Simulation summary

| Crystal | Symmetry | Functional | Result |
|---|---|---|---|
| SrTiGeO5 | P21/c, no. 14 | DFT (r2SCAN) | energy separation between the two highest valence bands 0.00 eV |
| La4Pd3Zn intermetallic | Pmm2, no. 25 | DFT (r2SCAN) | real part of the dielectric constant at a wavelength of 633 nm -3.5; absorptive part ε2 of the complex permittivity for 633 nm light 15 |